First-principles data

We ran RPBE ΔSCF on r2SCAN+rVV10 geometries on a surface Mo atom (bonded to 10 Mo, and to N of the adsorbate; 0.1 Å above the adsorbate-free surface's top heavy atom) beside intact adsorbed NH3 on bare Mo(110) (coverage 0.89 per nm²) and found that its Mo 3d5/2 core-level binding energy (CLBE, Fermi-level reference, aligned to one measured peak) is 227.81 eV and its Mo 3d5/2 relative binding energy (substrate line set to zero) is -0.08 eV.